Calculated properties

| Crystal | Symmetry | Case | Functional | Remark | Result | measured |
|---|---|---|---|---|---|---|
| orthorhombic In4SbBi3 | Pmma | Pmma order with 25% unlike pairs | HSE06 | - | calculated Eg 0.00 eV | - |
| monoclinic ordered Sn0.5Ge0.5Sb2Te4 | Cm | - | PBEsol0 | doubtful: the step to a band edge, which was taken from another method's bands, may not hold here | calculated Eg 1.08 eV | - |
| MnWF6 | R-3 | +1.6% biaxial strain in the (0001) plane | PBE | - | length of lattice vector a 5.734 Å; unit-cell edge length c 14.19 Å; ρ 4.350 g/cm³; mean nearest-neighbor separation 2.003 Å; d_min(F–first shell) 1.987 Å; longest F bond length in the first coordination shell 2.120 Å | - |
| monoclinic Cd2HgS2Se | Cm | - | PBEsol+D3(BJ) | - | formation enthalpy -0.53 eV atom⁻¹ | - |
| beta-GaSe | - | -0.8% biaxial strain in the (0001) plane | PBE+D3(BJ) | - | strain energy 1.383 meV atom⁻¹ | - |
| orthorhombic Co3Au3Sn2 | Pmm2 | - | PBEsol | - | formation enthalpy 0.15 eV atom⁻¹ | - |
| Ta2Nb5C7 | C2/m | - | PBEsol | - | avg. NN distance at the C site (6 neighbors) 2.223 Å | - |
| orthorhombic AgCuIn2Se4 | Fmm2 | - | PET-OMat-S (machine-learned potential) | - | energy difference ΔE with respect to the I-4 ordered configuration -0.577 meV atom⁻¹ | - |
| rhombohedral MgFeO3 | R-3 | - | PBE | - | length of lattice vector a 4.954 Å; unit-cell edge length c 13.71 Å; ρ 4.381 g/cm³; mean nearest-neighbor separation 1.920 Å | - |
| InAlN2 | P3m1 | -0.5% biaxial strain in the (0001) plane | PBEsol | - | volume per atom 12.8 Å3/atom | - |
| Sr2PbNbO6 | P4/mmm | - | LDA | - | electronic DOS in a window of about ±0.2 eV centered on the Fermi energy 0.087 states/eV per atom | - |
| tetragonal ordered PbZr0.5Ti0.5O3 | P4mm | - | revPBE | doubtful: it includes the strain energy of another functional's geometry | formation enthalpy -2.23 eV atom⁻¹ | - |
| monoclinic ordered Ta0.25Nb0.75O2 | P2/m | - | SevenNet-l3i5 (machine-learned potential) | - | incompressibility 204 GPa | - |
| Ga2Al2N3P | Cm | +1.2% uniaxial strain along [010] | PBE | - | longest Ga bond length in the first coordination shell 2.231 Å; mean lateral strain ε_lat -0.302 % | - |
| rock-salt TaC | Fm-3m | - | PBE | - | electronic DOS in a window of about ±0.2 eV centered on the Fermi energy 0.322 states/eV per atom; mean Fermi velocity ⟨vF⟩ 9.402 10⁵ m/s; G_VRH 226.8 GPa; Young's modulus (Voigt–Reuss–Hill average) 553.0 GPa; c11 738.6 GPa; c12 123.0 GPa | shear modulus = 220 GPa (B1, 300 K), Young's modulus = 560 GPa, C11 = 550 GPa (B1, single crystal, neutron data), C12 = 150 GPa (B1, single crystal, neutron data) |
| hexagonal Cs3K3FeO4 | P63mc | - | r2SCAN | - | maximum spin magnetic moment on a single atom 3.910 Bohr magnetons | - |
| tetragonal Si5C3Ge2 | I-4m2 | - | r2SCAN | - | volume per atom 13.9 Å3/atom | - |
| tetragonal ZrRu2N3 | I4/mmm | - | rSCAN | - | magnetic moment 0.24 Bohr magnetons per atom | - |
| NaLiB2O4 | I-4 | at 6 GPa | HSE06@PBE | - | calculated Eg 8.94 eV | - |
| WMoTe4 | - | sheet, -1.5% uniaxial strain in its plane, at right angles to a shortest lattice vector | PBEsol | - | electron affinity (EA) 3.62 eV | - |
| cubic WO3 | Pm-3m | -0.5% biaxial strain in the (001) plane | PBE | doubtful | conduction-band effective mass 0.24 m₀ | unstrained WO3 (P21/c): electron mass = 0.9 m_e (298 K, approximate value) |
| SnO | - | nanosheet | WC | - | valence band maximum below the vacuum level 5.34 eV | - |
| rhombohedral Zr3GeO8 | R-3m | - | rigid-ion Morse (force field) | - | lowest optical phonon frequency at Γ (imaginary shown as negative) -163.2 cm^-1 | - |
| rhombohedral CoNiSi4 | R-3m | -2.4% uniaxial strain along [0001], other dimensions held | r2SCAN | - | electronic DOS in a window of about ±0.4 eV centered on the Fermi energy 0.180 states/eV per atom | - |